DFT results

| Formula | Symmetry | System | Method | Remark | Result |
|---|---|---|---|---|---|
| cubic Laves phase ZrMn2 | - | - | PBEsol+DMFT | - | largest screened d-shell local moment in the paramagnetic phase 0.867 μ_B; largest unscreened (instantaneous) d-shell local moment 2.205 μ_B; mass enhancement factor 1.902 |
| Na2RhSbSe4 | P2/m | 1 + 1 superlattice | PBEsol+DMFT | - | largest screened d-shell local moment in the paramagnetic phase 0.043 μ_B; largest unscreened (instantaneous) d-shell local moment 1.163 μ_B; mass enhancement factor 1.045 |
| K2RuI6 | Fm-3m, No. 225 | - | PBEsol+DMFT | - | largest screened d-shell local moment in the paramagnetic phase 1.746 μ_B; largest unscreened (instantaneous) d-shell local moment 2.133 μ_B |
| Mg2Cd2CoCu3 | P4mm, No. 99 | 1/1 SL | PBEsol+DMFT | - | largest screened d-shell local moment in the paramagnetic phase 0.739 μ_B; largest unscreened (instantaneous) d-shell local moment 1.443 μ_B; mass enhancement factor 1.884 |
| FeCoZnSi | P4/mmm | 1 + 1 superlattice | PBEsol+DMFT | - | largest screened d-shell local moment in the paramagnetic phase 0.322 μ_B; largest unscreened (instantaneous) d-shell local moment 1.643 μ_B; mass enhancement factor 1.464 |
| Ta2VRu | P4/mmm, No. 123 | - | PBEsol+DMFT | - | largest screened d-shell local moment in the paramagnetic phase 0.182 μ_B; largest unscreened (instantaneous) d-shell local moment 1.811 μ_B; mass enhancement factor 1.157 |
| LaRu2AsSi | I4mm, No. 107 | - | PBEsol+DMFT | - | largest screened d-shell local moment in the paramagnetic phase 0.071 μ_B; largest unscreened (instantaneous) d-shell local moment 1.450 μ_B; mass enhancement factor 1.079 |
| MoIrCo2 | Ama2 | - | PBEsol+DMFT | - | largest screened d-shell local moment in the paramagnetic phase 0.391 μ_B; largest unscreened (instantaneous) d-shell local moment 1.772 μ_B; mass enhancement factor 1.536 |
| MnFeNi4Si2 | P4/mmm, No. 123 | - | PBEsol+DMFT | - | largest screened d-shell local moment in the paramagnetic phase 3.011 μ_B; largest unscreened (instantaneous) d-shell local moment 3.266 μ_B |
| BaNiS3 | P6_3/mmc, No. 194 | - | PBEsol+DMFT | - | largest screened d-shell local moment in the paramagnetic phase 0.014 μ_B; largest unscreened (instantaneous) d-shell local moment 1.103 μ_B |
| FePtNi2 | I-4m2, No. 119 | - | PBEsol+DMFT | - | largest screened d-shell local moment in the paramagnetic phase 2.620 μ_B; largest unscreened (instantaneous) d-shell local moment 2.831 μ_B |
| Ti2Nb2MoCo3 | P4mm | 2 + 2 superlattice | PBEsol+DMFT | - | largest screened d-shell local moment in the paramagnetic phase 0.642 μ_B; largest unscreened (instantaneous) d-shell local moment 1.762 μ_B; mass enhancement factor 1.698 |
| NiZn3 | I4/mmm, No. 139 | - | PBEsol+DMFT | - | largest screened d-shell local moment in the paramagnetic phase 0.026 μ_B; largest unscreened (instantaneous) d-shell local moment 0.871 μ_B; mass enhancement factor 1.113 |
| ScPtPdZn | I-4m2 | - | PBEsol+DMFT | - | largest screened d-shell local moment in the paramagnetic phase 0.018 μ_B; largest unscreened (instantaneous) d-shell local moment 0.703 μ_B; mass enhancement factor 1.005 |
| Mn3Ni | P-6m2 | - | PBEsol+DMFT | - | largest screened d-shell local moment in the paramagnetic phase 0.691 μ_B; largest unscreened (instantaneous) d-shell local moment 2.166 μ_B; mass enhancement factor 1.716 |
| TiVMo2Se4Te4 | P3m1, No. 156 | 1/1 SL | PBEsol+DMFT | - | largest screened d-shell local moment in the paramagnetic phase 0.770 μ_B; largest unscreened (instantaneous) d-shell local moment 1.953 μ_B; mass enhancement factor 1.551 |
| NbCoSi | F-43m, No. 216 | - | PBEsol+DMFT | - | largest screened d-shell local moment in the paramagnetic phase 0.054 μ_B; largest unscreened (instantaneous) d-shell local moment 1.714 μ_B |
| Co5Pd | P-6m2 | - | PBEsol+DMFT | - | largest screened d-shell local moment in the paramagnetic phase 1.014 μ_B; largest unscreened (instantaneous) d-shell local moment 1.686 μ_B; mass enhancement factor 2.326 |
| NbSeS | P3m1, No. 156 | 2/2 SL | PBEsol+DMFT | - | largest screened d-shell local moment in the paramagnetic phase 0.173 μ_B; largest unscreened (instantaneous) d-shell local moment 1.707 μ_B; mass enhancement factor 1.123 |
| Rh2Ag | P-3m1 | - | PBEsol+DMFT | - | largest screened d-shell local moment in the paramagnetic phase 0.182 μ_B; largest unscreened (instantaneous) d-shell local moment 1.311 μ_B; mass enhancement factor 1.262 |
| MnPt4Ni3 | I4/mmm, No. 139 | - | PBEsol+DMFT | - | largest screened d-shell local moment in the paramagnetic phase 3.678 μ_B; largest unscreened (instantaneous) d-shell local moment 3.833 μ_B |
| Fe6AlGa | P4/mmm, No. 123 | 1/1 SL | PBEsol+DMFT | - | largest screened d-shell local moment in the paramagnetic phase 2.257 μ_B; largest unscreened (instantaneous) d-shell local moment 2.567 μ_B |
| MnFeB | P4/mbm, No. 127 | 1/1 SL | PBEsol+DMFT | - | largest screened d-shell local moment in the paramagnetic phase 0.649 μ_B; largest unscreened (instantaneous) d-shell local moment 2.028 μ_B; mass enhancement factor 1.771 |
| MoWN4 | P-6m2 | 1 + 1 superlattice | PBEsol+DMFT | - | largest screened d-shell local moment in the paramagnetic phase 0.000 μ_B; largest unscreened (instantaneous) d-shell local moment 1.659 μ_B |
| CaMnO2 | Pmmn, No. 59 | 4/4 SL | PBEsol+DMFT | not the ground state | largest screened d-shell local moment in the paramagnetic phase 4.861 μ_B; largest unscreened (instantaneous) d-shell local moment 4.874 μ_B |
| VMoMnGe | F-43m, No. 216 | - | PBEsol+DMFT | not the ground state | largest screened d-shell local moment in the paramagnetic phase 1.162 μ_B; largest unscreened (instantaneous) d-shell local moment 2.303 μ_B; mass enhancement factor 1.917 |
| rutile NbO2 | P42/mnm | - | PBEsol+DMFT | - | largest screened d-shell local moment in the paramagnetic phase 0.164 μ_B; largest unscreened (instantaneous) d-shell local moment 1.439 μ_B; mass enhancement factor 1.175 |
| InCrFBrCl | Pmm2 | 2 + 2 superlattice | PBEsol+DMFT | - | largest screened d-shell local moment in the paramagnetic phase 3.919 μ_B; largest unscreened (instantaneous) d-shell local moment 3.954 μ_B |
| WPtRhCo | Pma2, No. 28 | 2/2 SL | PBEsol+DMFT | - | largest screened d-shell local moment in the paramagnetic phase 0.440 μ_B; largest unscreened (instantaneous) d-shell local moment 1.527 μ_B; mass enhancement factor 1.436 |
| quaternary Heusler MnFeCoGa | - | 1/1 SL | PBEsol+DMFT | - | largest screened d-shell local moment in the paramagnetic phase 3.072 μ_B; largest unscreened (instantaneous) d-shell local moment 3.341 μ_B |
| Ta4WRu | P4/mmm, No. 123 | - | PBEsol+DMFT | - | largest screened d-shell local moment in the paramagnetic phase 0.086 μ_B; largest unscreened (instantaneous) d-shell local moment 1.501 μ_B; mass enhancement factor 1.024 |
| Nb2Co3Ge | P6_3/mmc, No. 194 | - | PBEsol+DMFT | - | largest screened d-shell local moment in the paramagnetic phase 0.173 μ_B; largest unscreened (instantaneous) d-shell local moment 1.745 μ_B; mass enhancement factor 1.308 |